* SrLaF5 [P4/mmm]: WC hole mass (harmonic mean over directions) 2.401 m_e
* Mg4HgPbSe4Te2 [Cm, monoclinic], +1.5% biaxial strain in the (010) plane: DFT (PBEsol) hole mass (harmonic mean over directions) 0.801 m_e, energy relative to the unstrained cell 1.544 meV/atom, mean in-plane stress, positive in tension 0.575 GPa